Fr3CsBrCl3 (space group Amm2) | DD-r2SCANH | theoretical lowest direct bandgap 7.245 eV | median ħω of optical transitions 13.87 eV